DFT results

Q: What does r²SCAN+rVV10 give for InMe3 adsorbed on TiN(111), with a full layer of F in the places of the next N (molecular adsorption, coverage 1.08 nm⁻²) (remark: an idealized termination)?
A: The shortest bond from adsorbate In to surface F is 2.68 Å.